First-principles data

At the HSE06 level, Li substituting for Si in Nb5Si3 (space group P63/mcm) (1 in 12) (remark: doubtful: the average over energy may be far from the value at the Fermi level itself, and can even change the other way) shows a DOS near E_F (about ±0.4 eV) of 0.465 states/eV per atom.
At the LAK level, Zr6AlGaP (space group P-6) shows a DOS near E_F (about ±0.4 eV) of 0.798 states/eV per atom.
According to r2SCAN, a neutral Mg vacancy in MgPtTe (space group F-43m) (24-atom cell) has a DOS near E_F (about ±0.4 eV) of 0.168 states/eV per atom.
According to HSE06, Ti₂C (space group Fd3̄m, no. 227) has a DOS near E_F (about ±0.4 eV) of 0.310 states/eV per atom.
According to TM, Zn₂Ir₄TiHf (space group P4/mmm, no. 123) (remark: doubtful) has a DOS near E_F (about ±0.4 eV) of 0.196 states/eV per atom.
According to PBEsol, tellurium incorporated on the selenium sublattice (4-fold site) in InRh₄Se₈ (space group I4̄m2, no. 119) (site fraction 1/16) (remark: doubtful: the cell isn't fully relaxed) has a DOS near E_F (about ±0.4 eV) of 0.435 states/eV per atom.
At the r²SCAN+SOC level, SnTi₄SiN₂ (space group P6̄m2, no. 187) shows a DOS near E_F (about ±0.4 eV) of 0.548 states/eV per atom.
At the r2SCAN level, neutral antisite niobium on the aluminum sublattice (8-fold site) in Al₃Co₂Nb (space group P4/mmm, no. 123) (24-atom supercell) shows a DOS near E_F (about ±0.4 eV) of 0.526 states/eV per atom.
At the r2SCAN level, a neutral Ni-on-Fe antisite in FeRhNi2 (space group P4/mmm) (32-atom cell) shows a DOS near E_F (about ±0.4 eV) of 0.708 states/eV per atom, a spin polarisation near the Fermi level of -42.17 %, a cell spin magnetic moment of 41.94 μB and a highest spin magnetic moment among all atomic sites of 3.283 μB.
At the HSE06 level, a neutral Nb vacancy (site 2 of 3) in Ti4Nb3 (space group P21/m) (28-atom cell) shows a DOS near E_F (about ±0.4 eV) of 1.021 states/eV per atom.
According to PBEsol, niobium incorporated on the zirconium sublattice (4-fold site) in Zr₃Ge₂ (space group P4/mbm, no. 127) (site fraction 1/18) has a DOS near E_F (about ±0.4 eV) of 0.676 states/eV per atom.
At the PBEsol level, a neutral aluminum monovacancy (site 2 of 3) in Al₃W (space group Pmm2, no. 25) (32-atom supercell) shows a DOS near E_F (about ±0.4 eV) of 0.364 states/eV per atom.